DFT results

| Compound | Space group | Case | Functional | Remark | Result |
|---|---|---|---|---|---|
| Rh | Fm-3m | Hf on Rh's site at the intrinsic stacking fault on (111) | r²SCAN | not checked against measurements | segregation energy (on the site nearest the fault plane, negative if bound) -0.202 eV |
| otherwise H-covered Ge(110) | - | reaction SiH3Cl(g) → SiH3* + Cl* (dissociative adsorption) at two bonded surface atoms (bare Ge and bare Ge), 1.36 nm² cell | rev-vdW-DF2//r2SCAN+rVV10 | r2SCAN+rVV10 missed its lab check on barriers | activation barrier (from the adsorbed state) 0.57 eV; transition-state energy (relative to the separated reactants) 0.25 eV; reverse barrier 1.49 eV; overall barrier (largest rise from any state to a later one) 0.57 eV |
| a-InGaZnO₄ (low density, 4.75 g/cc) | - | In atom (bonded to 5 O; 3.00 Å from the defect) at interstitial H (charge -1; as H on metal; nearest metals Ga at 1.5 Å, In at 3.0 Å, Ga at 3.2 Å, Ga at 3.4 Å and Ga at 3.5 Å) | r²SCAN | not checked against measurements; a learned potential made the glass; usually not the lowest form at this charge; without the cell's charged background, about 0.2 eV higher per unit of positive charge; with the core hole its sign may differ | initial-state In 1s binding-energy shift (relative to its element's mean in the defect-free film) -0.35 eV; initial-state In 1s binding-energy shift (relative to the same atom without the defect) 0.06 eV |
| 180° ferroelectric domain wall parallel to (010) in the polar orthorhombic (Pca2_1) phase of HfO₂ | - | with the tetragonal pattern reversed and the polar layers in register, which is locally Pbca | r²SCAN | not checked against measurements | wall energy -27.4 mJ/m²; barrier for the whole wall to move one step (with oxygen staying in its cation tetrahedron) 585.8 mJ/m²; change in polarization across the wall (with oxygen staying in its cation tetrahedron) 104.2 μC/cm² |
| gaseous TiCl3I⁺ | - | doublet, cation of: trichloroiodotitanium | ωB97X-D3(BJ) | - | shortest Ti-Cl distance (center to ligand) 2.112 Å; longest Ti-Cl distance (center to ligand) 2.127 Å; Ti-I distance 2.683 Å; smallest Cl-Ti-Cl angle 114 degrees; largest Cl-Ti-Cl angle 116 degrees; smallest Cl-Ti-I angle 91 degrees |
| amorphous In-Ga-Zn-O (In:Ga:Zn = 1:3:2) | - | O atom (bonded to 2 Ga and 2 Zn; to 2 Ga and 1 Zn without the defect; 3.16 Å from the defect) at an O vacancy (charge +2; the missing O was bonded to 2 In and 1 Zn; nearest metals In at 2.2 Å, In at 2.5 Å, Zn at 2.7 Å, Ga at 3.4 Å and Ga at 3.5 Å) | HSE06 on r2SCAN geometries | such values missed their lab check; a learned potential made the glass; includes a lasting rearrangement of the glass | quadrupole coupling C_Q of ¹⁷O 3.57 MHz |
| reaction Ti(CH3CH(CH3)O)* + H* → Ti* + CH3CH(CH3)OH* on N/Ti-terminated TiN(100) | - | - | r2SCAN+rVV10//rev-vdW-DF2 | the same calculation in rev-vdW-DF2 missed its lab check; the saddle is only one stage's, and another may be higher; DFT didn't follow the whole path; the top lies below the separated reactants or products | activation barrier from the separately adsorbed reactants 1.90 eV |
| tetragonal GeSi₃ | #115 | Pt_Ge, chemically ordered alloy | r2SCAN with HSE06 band edges | this method missed its lab check | highest stable charge 1 e |
| methylated amorphous SiO₂ as a model for SiOCH, with 2.8 Si–CH₃ nm⁻² and 1.4 OH nm⁻² | - | (ethylcyclopentadienyl)(pyrrolyl)ruthenium adsorbed on a full inhibitor layer of acetic acid (bound by AcOH + OH* → C2H3O2* + H2O; 0.7 per nm²), slab cell with a surface area of 1.45 nm² | transition-state theory on optB88-vdW//r2SCAN+rVV10 | not checked against measurements; one patch of a glass that a learned potential made; the slab may have a lower form; with estimated vibrations | Arrhenius activation energy of molecular desorption (250 °C) 0.74 eV; log10 of the rate constant of molecular desorption in s⁻¹ (150 °C) 9.1; log10 of the rate constant of molecular desorption in s⁻¹ (250 °C) 10.8; log10 of the rate constant of molecular desorption in s⁻¹ (350 °C) 11.9 |
| the gas-phase ion-pair formation e⁻ + SiH2(NMe2) → SiH2⁻ + NMe2⁺ + e⁻ | - | - | PBE0-D3(BJ)//ωB97X-D3(BJ) | not checked against measurements; a ground state's spin is unsure; the ion is taken intact, though it has a lower isomer | thermochemical threshold energy at 0 K 10.52 eV |
| dimer-reconstructed Si(100)-(2×1) surface with each dimer atom capped by one F | - | etch step (*Si)SiF3 + *Ge-F → *Si + *Ge + SiF4(g) (SiF4 leaving, with a neighbour's F; once the site has reacted with 2 F2; Ge in place of one of the site's Si neighbours), A = 1.18 nm² per surface cell | r2SCAN+rVV10 | - | Si-F distance at the transition state (a bond that the reaction forms) 1.66 Å; Ge-F distance at the transition state (a bond that the reaction breaks) 2.20 Å; Si-Si distance at the transition state (a bond that the reaction breaks) 2.73 Å; lower bound on the transition state's imaginary frequency 96 cm-1 |
| gas-phase ion-pair formation e⁻ + TiCl(NMe2) → TiCl⁺ + NMe2⁻ + e⁻ | - | - | CCSD(T)//ωB97X-D3(BJ) | not checked against measurements | thermochemical threshold energy at 0 K 10.32 eV |